Simulation summary

With DD-r²SCANH, we obtain for Ba2Se3 (Cmc21, no. 36) a theoretical VBM–CBM gap of 2.46 eV. Calculations on Be4S3O (P-43m, no. 215) with hybrid DFT (HSE06) yield a theoretical VBM–CBM gap of 3.51 eV. Calculations on CaSc3 (P-6m2, no. 187) with DFT (r2SCAN) yield a theoretical VBM–CBM gap of 0.00 eV. With hybrid DFT (HSE06), we obtain for TaPd2 (Immm, no. 71) ((001) in-plane biaxial strain of +3.6%) a theoretical VBM–CBM gap of 0.00 eV.